HF adsorbed on bare Cu(110), coverage 0.93 per nm², intact; r2SCAN+rVV10; shortest adsorbate–surface F–Cu distance: 2.35 Å; largest adsorption-induced change in F-H bond length: 0.026 Å